Crystal & Space group & Method & Theoretical minimum direct energy gap [eV] \\
\hline
Rb2Li2ZrSe4 & #21 & CAM-B3LYP & 6.084 \\
Al3NbO7 & #62 & HSE & 4.173 \\
RaPb2P2 & #164 & HSE & 1.001 \\
Au8SiGe3S12 & #1 & HSE & 2.313 \\